DFT results

At the DFT (r2SCAN) level, MoLaN3 (R3c) shows a shear modulus of 48.7 GPa, a Young's modulus of 132 GPa, a Poisson ratio of 0.35, a density of 7.00 g/cm³, a hydrostatic bulk modulus of 147 GPa and a universal anisotropy index of 4.7.

At the DFT (r2SCAN) level, In6PtCa2 (P-3m1) shows a shear modulus of 14.8 GPa, a Young's modulus of 40.9 GPa, a Poisson ratio of 0.38, a density of 7.18 g/cm³, a hydrostatic bulk modulus of 57.1 GPa and a universal anisotropy index of 0.55.

At the DFT (r2SCAN) level, AlVO4 (aluminum vanadate) (Pnc2) shows a shear modulus of 96.8 GPa, a Young's modulus of 252 GPa, a Poisson ratio of 0.30, a density of 4.27 g/cm³, a hydrostatic bulk modulus of 213 GPa and a universal anisotropy index of 1.2.

At the DFT (r2SCAN) level, Ba3Sb2O8 (R-3m) shows a shear modulus of 29.8 GPa, a Young's modulus of 78.6 GPa, a Poisson ratio of 0.32, a density of 5.70 g/cm³, a hydrostatic bulk modulus of 69.6 GPa and a universal anisotropy index of 0.48.

According to DFT (r2SCAN), Ca3Ag2Ga9 (Immm) has a shear modulus of 44.0 GPa, a Young's modulus of 108 GPa, a Poisson ratio of 0.23, a density of 5.94 g/cm³, a hydrostatic bulk modulus of 66.1 GPa and a universal anisotropy index of 0.21.

According to DFT (r2SCAN), GaSrC (C2/m) has a shear modulus of 29.6 GPa, a Young's modulus of 73.6 GPa, a Poisson ratio of 0.24, a density of 4.21 g/cm³, a hydrostatic bulk modulus of 47.0 GPa and a universal anisotropy index of 0.39.

At the DFT (r2SCAN) level, Au5Sc (C2/m) shows a shear modulus of 26.0 GPa, a Young's modulus of 73.2 GPa, a Poisson ratio of 0.41, a density of 15.9 g/cm³, a hydrostatic bulk modulus of 134 GPa and a universal anisotropy index of 2.0.

At the r²SCAN+rVV10 level, C4H13NO6P2Zn (P-1) shows a shear modulus of 10.3 GPa, a Young's modulus of 27.0 GPa, a Poisson ratio of 0.31, a density of 2.05 g/cm³, a hydrostatic bulk modulus of 19.6 GPa and a universal anisotropy index of 3.5.

According to DFT (r2SCAN), Cu3Hf (Pmmn) has a shear modulus of 44.6 GPa, a Young's modulus of 122 GPa, a Poisson ratio of 0.37, a density of 11 g/cm³, a hydrostatic bulk modulus of 155 GPa and a universal anisotropy index of 0.57.

According to DFT (r2SCAN), Sr(OH)I (Pnma) has a shear modulus of 13.0 GPa, a Young's modulus of 33.3 GPa, a Poisson ratio of 0.29, a density of 4.30 g/cm³, a hydrostatic bulk modulus of 25.5 GPa and a universal anisotropy index of 0.50.

According to DFT (r2SCAN), CuPdMg2 (P4/mmm) has a shear modulus of 34.5 GPa, a Young's modulus of 91.5 GPa, a Poisson ratio of 0.33, a density of 5.86 g/cm³, a hydrostatic bulk modulus of 88.2 GPa and a universal anisotropy index of 3.7.

At the DFT (r2SCAN) level, RhLaGe (I41md) shows a shear modulus of 22.5 GPa, a Young's modulus of 62.9 GPa, a Poisson ratio of 0.40, a density of 7.69 g/cm³, a hydrostatic bulk modulus of 100 GPa and a universal anisotropy index of 0.57.

According to DFT (r2SCAN), CoScSb (F-43m) has a shear modulus of 61.0 GPa, a Young's modulus of 150 GPa, a Poisson ratio of 0.23, a density of 6.60 g/cm³, a hydrostatic bulk modulus of 93.8 GPa and a universal anisotropy index of 0.02.

At the r²SCAN+rVV10 level, NSe2 (P1) shows a shear modulus of 3.1 GPa, a Young's modulus of 7.9 GPa, a Poisson ratio of 0.28, a density of 3.40 g/cm³, a hydrostatic bulk modulus of 5.0 GPa and a universal anisotropy index of 8.7.

At the r²SCAN+rVV10 level, MnAs2S4 (C2/m) shows a shear modulus of 12.7 GPa, a Young's modulus of 33.3 GPa, a Poisson ratio of 0.31, a density of 3.72 g/cm³, a hydrostatic bulk modulus of 23.2 GPa and a universal anisotropy index of 13.

According to r²SCAN+rVV10, HgAg2SiTeS3 (Cm) has a shear modulus of 15.5 GPa, a Young's modulus of 42.1 GPa, a Poisson ratio of 0.36, a density of 5.84 g/cm³, a hydrostatic bulk modulus of 49.9 GPa and a universal anisotropy index of 0.90.

According to DFT (r2SCAN), AuAgCa2 (Pmc21) has a shear modulus of 19.2 GPa, a Young's modulus of 50.6 GPa, a Poisson ratio of 0.32, a density of 6.19 g/cm³, a hydrostatic bulk modulus of 45.5 GPa and a universal anisotropy index of 0.43.

According to DFT (r2SCAN), Fe6AlSi (P4/mmm) has a shear modulus of 69.2 GPa, a Young's modulus of 182 GPa, a Poisson ratio of 0.32, a density of 6.86 g/cm³, a hydrostatic bulk modulus of 164 GPa and a universal anisotropy index of 3.9.

At the r²SCAN+rVV10 level, C20H15AuN2Sn (C2/c) shows a shear modulus of 5.0 GPa, a Young's modulus of 13.6 GPa, a Poisson ratio of 0.35, a density of 2.22 g/cm³, a hydrostatic bulk modulus of 13.6 GPa and a universal anisotropy index of 4.2.

At the r²SCAN+U level, Ni2Co3Te3O16 (Cm) shows a shear modulus of 62.6 GPa, a Young's modulus of 158 GPa, a Poisson ratio of 0.26, a density of 5.68 g/cm³, a hydrostatic bulk modulus of 102 GPa and a universal anisotropy index of 0.89.

According to DFT (r2SCAN), Hf(CN2)2 (hafnium carbodiimide) (Pbcn) has a shear modulus of 20.0 GPa, a Young's modulus of 53.7 GPa, a Poisson ratio of 0.34, a density of 3.80 g/cm³, a hydrostatic bulk modulus of 16.2 GPa and a universal anisotropy index of 15.

According to DFT (r2SCAN), wurtsalt ZrZnN2 has a shear modulus of 88.9 GPa, a Young's modulus of 231 GPa, a Poisson ratio of 0.30, a density of 6.24 g/cm³, a hydrostatic bulk modulus of 193 GPa and a universal anisotropy index of 0.86.

At the DFT (r2SCAN) level, Ga2Ag2GeO6 (C2/m) shows a shear modulus of 37.1 GPa, a Young's modulus of 101 GPa, a Poisson ratio of 0.36, a density of 6.26 g/cm³, a hydrostatic bulk modulus of 121 GPa and a universal anisotropy index of 19.

According to r²SCAN+rVV10, GeS2 (germanium disulfide) (P42/nmc) has a shear modulus of 19.3 GPa, a Young's modulus of 48.9 GPa, a Poisson ratio of 0.26, a density of 3.42 g/cm³, a hydrostatic bulk modulus of 25.9 GPa and a universal anisotropy index of 7.5. In the lab, GeS2 (amorphous) shows a shear modulus of 6.06 GPa (glass, listed for glass transition range), a Young's modulus of 20 GPa and a bulk modulus of 13.5 GPa. In the lab, GeS2 (orthorhombic, Fdd2) shows a density of 2.94 g/cm³ (287 K).

At the r²SCAN+U level, FeSrF4 (I4/mcm) shows a shear modulus of 26.1 GPa, a Young's modulus of 69.6 GPa, a Poisson ratio of 0.33, a density of 4.12 g/cm³, a hydrostatic bulk modulus of 68.3 GPa and a universal anisotropy index of 0.23.

At the DFT (r2SCAN) level, Al7Au2Y3 (Cmmm) shows a shear modulus of 58.9 GPa, a Young's modulus of 145 GPa, a Poisson ratio of 0.23, a density of 5.83 g/cm³, a hydrostatic bulk modulus of 90.5 GPa and a universal anisotropy index of 0.04.

According to r²SCAN+rVV10, Tl3AgTe2 (P21/c) has a shear modulus of 10.3 GPa, a Young's modulus of 27.8 GPa, a Poisson ratio of 0.34, a density of 8.84 g/cm³, a hydrostatic bulk modulus of 28.6 GPa and a universal anisotropy index of 0.94.

According to DFT (r2SCAN), Mn3CaP2 (C2/m) has a shear modulus of 36.5 GPa, a Young's modulus of 89.0 GPa, a Poisson ratio of 0.22, a density of 4.19 g/cm³, a hydrostatic bulk modulus of 46.0 GPa and a universal anisotropy index of 1.7.

At the DFT (r2SCAN) level, Rb2TiP2O8 (P-3) shows a shear modulus of 23.7 GPa, a Young's modulus of 60.7 GPa, a Poisson ratio of 0.28, a density of 3.27 g/cm³, a hydrostatic bulk modulus of 46.3 GPa and a universal anisotropy index of 1.4.

At the r²SCAN+rVV10 level, C6H6CdN4O4 (P-1) shows a shear modulus of 6.3 GPa, a Young's modulus of 17.0 GPa, a Poisson ratio of 0.35, a density of 2.34 g/cm³, a hydrostatic bulk modulus of 16.3 GPa and a universal anisotropy index of 10.

At the DFT (r2SCAN) level, AuNb4 (Fmmm) shows a shear modulus of 43.0 GPa, a Young's modulus of 119 GPa, a Poisson ratio of 0.39, a density of 10.6 g/cm³, a hydrostatic bulk modulus of 177 GPa and a universal anisotropy index of 0.35.

At the r²SCAN+rVV10 level, C13H8Cl2O (C2/c) shows a shear modulus of 6.5 GPa, a Young's modulus of 16.7 GPa, a Poisson ratio of 0.29, a density of 1.60 g/cm³, a hydrostatic bulk modulus of 12.2 GPa and a universal anisotropy index of 1.5.